DFT results

r²SCAN predicts that Li6CdF12 (R-3, #148) has a ΔE_f of -2.27 eV/atom.

r²SCAN gives Y10FeAl3 (P63/mmc, #194) an electronic DOS at the Fermi energy of 0.74 per eV per atom.

r²SCAN+rVV10 predicts that Ge5SbTe4 (I4/mmm) has a shortest Ge–Sb distance of 2.89 angstrom and a shortest Ge–Te distance of 2.93 angstrom.

r²SCAN gives RaWO4 (I41/a, #88) a size of the O NMR quadrupolar coupling C_Q of 1.01 MHz and a maximum oxygen nuclear quadrupole resonance (NQR) frequency of 0.295 MHz.

r²SCAN shifted to the HSE06 gap gives Be2ZnH6 (Ibam, #72) a static index of refraction (electronic only) of 1.80, an optical dielectric constant of 3.23, a refractive index at 589 nm of 1.83, a Δn(λ → ∞) of 0.029, an optical birefringence at 589 nm of 0.033 and a constringence of 33.

r²SCAN gives V6GaP (Pm-3, #200) a m(V) of 0.12 Bohr magnetons.

r²SCAN predicts that BaZn2P2 (Pnma) has a Bader volume averaged over Ba sites of 25.2 Å3, a Bader volume averaged over Zn sites of 14.3 Å3 and a Bader volume averaged over P sites of 26.0 Å3.

r²SCAN+rVV10 predicts that C22H27Cl2NPb (C2) has a ΔE(VB1–VB2) of 0.00 eV.

r²SCAN predicts that LiGeTaO5 (P21/c, #14) has a m_e* (DOS) of 2.5 mₑ, an effective density of states in the conduction band at room temperature of 9.9e+19 cm⁻³, an energy distance from the lowest conduction band to the next of 0.00 eV, a valence-band hole effective mass of 3.4 mₑ, a m_dh* of 7.6 mₑ and a N_V (300 K) of 5.3e+20 cm⁻³.

r²SCAN+U gives Cs2ThPu3O12 (R-3, #148) a main component V_zz of the EFG tensor at Cs of -0.91 ×10²¹ V/m², an EFG asymmetry parameter η at the Cs site of 0.00, a size of the Cs NMR quadrupolar coupling C_Q of 0.075 MHz, a maximum cesium nuclear quadrupole resonance (NQR) frequency of 0.016 MHz, a main component V_zz of the EFG tensor at Th of 2.41 ×10²¹ V/m² and an EFG asymmetry parameter η at the Th site of 0.00.

r²SCAN gives Y2Ni3Al9 (C2/c) a volume per atom of 15.7 Å³/atom.

r²SCAN gives ZrNi12B6 (R-3m, #166) an elastic modulus c11 of 360 GPa, an elastic modulus c12 of 186 GPa, an elastic modulus c13 of 163 GPa, an elastic modulus c33 of 365 GPa, an elastic modulus c44 of 110 GPa and an elastic modulus c14 of -31.9 GPa.